Computed values

- gas-phase dissociation Ti(OEt)2 → Ti(OEt) + OEt: PBE0-D3(BJ)//ωB97X-D3(BJ) (remark: not checked against measurements; a ground state's spin is unsure; a structure keeps a stray imaginary mode) 0 K bond dissociation energy 4.74 eV
- hydroxylated α-cristobalite SiO2(101) (single silanols, 4.9 OH/nm²), C atom (in C2H7HfO3Zn; bonded to 2 H, C and Zn) of the adsorbed product of the step Hf-O-H* + ZnEt2 → Hf-O-ZnEt* + C2H6 (earlier: HfCl4 binds at O-H and loses Cl as HCl, then H2O replaces the grafted group's Cl with OH, releasing HCl (three times)), at a coverage of 0.61/nm²: HSE06 ΔSCF on r2SCAN+rVV10 geometries (remark: not checked against measurements; the product may have lower forms) core-level C 1s binding-energy shift (relative to C bonded to 2 H, C and Zn in gaseous ZnEt2) 0.04 eV
- subsurface F interstitial in Rh(111), least strongly bound atom of the F adlayer (10.6 nm⁻², 6 per cell), lowest-energy site at a depth of 2.15 to 4.3 Å, other adatoms remaining on the surface: rev-vdW-DF2 (remark: this method missed its lab check on pure metals; metastable, as a structure with a displaced host atom lies lower) relative energy vs. surface F 4.60 eV
- O-deficient, Al-doped monoclinic HfO2 (P21/c), 6.25% of cation sites holding Al and 1.56% of O sites empty for charge neutrality, in-plane lattice fixed to the polar phase's (001) plane at 0% biaxial strain, most stable orientation of this phase, one Hf30Al2O63 special quasirandom structure: HSE06 on r2SCAN+rVV10 geometries (remark: not checked against measurements) ΔE relative to the polar Pca2_1 film -50.8 meV per formula unit
- H-covered Ge(110), reaction GeH4(g) + H* → GeH3* + H2(g) (exchange with a surface group; the molecule's Ge atom gives one of its own H atoms to the leaving group, and takes the surface's) at a surface Ge atom, 1.36 nm² cell: r2SCAN+rVV10 (remark: the saddle covers only part of the step) zero-point energy correction to the activation energy from the adsorbed state -0.12 eV, difference in zero-point energy between the transition state and the separated reactants -0.09 eV
- cyclo[C(CH2CH3)CH(O)CHCHCHCH] adsorbed on Ru(10-15): RPBE//rev-vdW-DF2 (remark: the same calculation in rev-vdW-DF2 missed its lab check) formation energy relative to CH4(g), H2O(g) and H2(g) 8.96 eV
- elemental silicon, C–Al complex (C_{i}–Al_{Si}), charge 0, C2v symmetry, local vibrational mode: the 2nd highest of 3, shared by the defect's C and Al: PBEsol at r2SCAN's lattice vibrational wavenumber in the harmonic approximation using a cell with 64 sites and a single k point 724 1/cm
- gaseous MoH((CH3)3CNH)((CH3)3CN)(N(CH3)2)2: ωB97X-D3(BJ) permanent electric dipole moment (μ) 0.81 D
- gas-phase dissociative ionization e⁻ + AsH(NHMe)2 → AsH(NHMe)⁺ + NHMe + 2 e⁻: B2GP-PLYP-D3(BJ)//ωB97X-D3(BJ) (remark: not checked against measurements) minimum energy thermochemically required for the reaction at 0 K 9.52 eV
- La-doped polar orthorhombic Hf0.5Zr0.5O2 (Pca2₁) with La on 6.25% of cation sites and charge-compensating vacancies on 1.56% of O sites, (111) layer under equibiaxial strain of 0%, one Hf15Zr15La2O63 special quasi-random cell, domain-wall-free polarization reversal through the tetragonal phase: r2SCAN+rVV10 (remark: not checked against measurements; the tetragonal structure is distorted) switching barrier E_b 59.6 meV per formula unit, total energy change on polarization reversal with the dopant configuration frozen 45.0 meV per formula unit, c-axis spontaneous polarization, half the polarization change on switching 47.3 μC/cm2, out-of-plane spontaneous polarization 27.5 μC/cm2
- zinc-blende Si0.5Ge0.5 (F-43m, cubic), interstitial Sn diffusion, an ordered alloy, path: the lowest for long-range travel, charge 0: GGA-PBEsol (remark: a rival form or path lies close; not checked against measurements) ΔV_m (> 0 if the migration barrier rises under compression) -0.9 Å3, strain derivative of the migration barrier for biaxial strain in the (001) plane (tensile positive), minimum over orientations -57 meV/%, strain derivative of the migration barrier for biaxial strain in the (001) plane (tensile positive), maximum over orientations 40 meV/%, (∂E_m/∂ε)_min over orientations, uniaxial stress along [110], tension positive -112 meV/%, highest change in migration barrier per unit tensile strain over all orientations, uniaxial stress along [110] 75 meV/%
- Lu-doped polar orthorhombic ZrO2 (Pca2₁) with Lu on 6.25% of cation sites and charge-compensating vacancies on 1.56% of O sites, film orientation (111), 0% biaxial strain, Zr30Lu2O63 simulation cell, one quasi-random structure: r²SCAN (remark: not checked against measurements) lattice parameter a 5.285 Å, lattice constant b 5.082 Å, unit-cell dimension along the c axis 5.126 Å
- amorphous Si3N4 film surface with NH2 and NH site densities of 4.3 and 4.3 nm⁻², respectively, reaction [C5H7O2]* + Ru(PhEt)(Et-chd) → [C5H7O2]Ru(PhEt)* + Et-chd (Ru(PhEt)(Et-chd) = (1-ethyl-1,4-cyclohexadiene)(ethylbenzene)ruthenium) at a full inhibitor layer of acetylacetone (enol) (bound by Hacac + NH2* → C5H7O2* + NH3; 3.4 per nm²), 1.16 nm² surface unit cell, gas-phase pressure of 10 Pa: transition-state theory on rev-vdW-DF2//r2SCAN+rVV10 (remark: not checked against measurements; from a constrained structure, not a true saddle; its edge-sharing tetrahedra may be unusually reactive; one patch of a glass that a learned potential made; the products lie above the transition state; the slab has a lower form; with estimated vibrations) log10 γ (γ = reaction probability per collision) at 250 °C -24.9
- dissociation of IrI(CO)⁻ into Ir(CO)⁻ and I in the gas phase: ωB97M-V//ωB97X-D3(BJ) (remark: not checked against measurements; unsure, as CCSD(T) disagrees) dissociation energy D_0 4.66 eV
- an extra Cu atom in amorphous Mo2C, relaxed from the largest voids, mean over sites: RPBE on r2SCAN geometries (remark: not checked against measurements; a learned potential made the glass) E_sol (ref. bulk Cu) 1.27 eV
- the gas-phase reaction cyclo[C(C(CH2)(CH3))CHCHC(CH3)CHCH] → cyclo[C(C(CH2)2)CHCHC(CH3)CHCH] + H: a collision-limit estimate on CCSD(T)//PBE0-D3(BJ) with Lindemann falloff (remark: not checked against measurements; the program warned about an electronic state) common logarithm of an upper bound to k in s⁻¹ at 300 °C, N2 bath gas at 100 Pa -17.7
- Cu_3 cluster on the clean RuO2(110) surface, unreacted with the surface: RPBE (remark: the same calculation in r2SCAN+rVV10 missed its lab check; the slab's magnetism may be an artefact) energy of the heaped or upright form less the flat-lying form -0.16 eV
- zinc telluride, O-for-Te substitution: r2SCAN+rVV10 with HSE06 band edges max. stable charge state q 0.00 e, lowest stable charge state q -2 e
- H_i defect in amorphous In-Ga-Zn oxide, cation ratio In:Ga:Zn = 3:1:1, S8 (168-atom structural model): r2SCAN + transition-state theory (remark: a learned potential made the glass; the activation energy is too high, to judge by measurements) log₁₀(D / cm² s⁻¹) in charge state +1 at 100 °C -20.1, log₁₀(D / cm² s⁻¹) in charge state +1 at 200 °C -16.0, log₁₀(D / cm² s⁻¹) in charge state +1 at 300 °C -13.3, log₁₀(D / cm² s⁻¹) in charge state +1 at 400 °C -11.3
- amorphous phase of InGaZnO4 (3 K/ps quench), In atom (bonded to 5 O at 1.98 to 2.32 Å), quenched structure 3, no defects: r2SCAN with semicore states (remark: such values missed their lab check, which had only other elements; a learned potential made the glass) C_Q(¹¹⁵In) -278 MHz
- MgCp2 adsorbed on bare C54-TiSi2(001), undissociated, 0.64 molecules/nm²: rev-vdW-DF2 (remark: not checked against measurements; partly dissociated, with a bond stretched by over 18%; the thin slab distorts; the surface is metastable, as it has a lower form) adsorption energy (negative if bound) -1.50 eV
- 0°-aligned HfSe2-on-ZrSe2 heterobilayer shifting laterally from AbC AbC to AbC BcA registry, stacking notation starts at the bottom, capitals mark anions, common in-plane lattice imposed on the layers: r2SCAN+rVV10 (remark: not checked against measurements) sliding barrier (out of AbC AbC stacking) 29.99 meV per unit cell, sliding barrier per area (out of AbC AbC stacking) 2.438 meV/Å², sliding barrier (out of AbC BcA stacking) 3.98 meV per unit cell, peak interlayer shear stress (out of AbC AbC stacking) 454 MPa
- O-deficient, Sc-doped monoclinic HfO2 (P21/c), 6.25% of cation sites holding Sc and 1.56% of O sites empty for charge neutrality, in-plane lattice fixed to the polar phase's (111) plane at 0% biaxial strain, most stable orientation of this phase, one Hf30Sc2O63 special quasirandom structure: r2SCAN+rVV10 (remark: the monoclinic phase is strongly distorted) effective coordination of Sc atoms 5.5, mean interatomic distance from Sc to its bonded neighbors 2.102 Å, effective coordination of Hf atoms 6.2, mean interatomic distance from Hf to its bonded neighbors 2.113 Å, effective coordination of O atoms 3.2, mean interatomic distance from O to its bonded neighbors 2.116 Å
- the reaction Al(CH3CH(CH2)CH3)I* → Al(CH3CH(CH2)CH3)* + I* on Al-terminated Al3Ti(110): harmonic transition-state theory on optB88-vdW//rev-vdW-DF2 (remark: the same calculation in rev-vdW-DF2 missed its lab check on barriers) log10(k_f/s⁻¹) at 200 °C 11.1, log10(k_f/s⁻¹) at 300 °C 11.3, log10(k_f/s⁻¹) at 400 °C 11.4, log10(k_rev/s⁻¹) at 300 °C, per site at unit coverages 12.4